| crystal | symmetry | functional | Y 4d projected DOS at the Fermi level (states/eV per Y atom) | Pd 4d projected DOS at the Fermi level (states/eV per Pd atom) | Au 5d projected DOS at the Fermi level (states/eV per Au atom) | In 5s projected DOS at the Fermi level (states/eV per In atom) | In 5p projected DOS at the Fermi level (states/eV per In atom) |
|---|---|---|---|---|---|---|---|
| YPdAuIn | F-43m | DFT (r2SCAN) | 0.72 | 0.25 | 0.10 | 0.039 | 0.57 |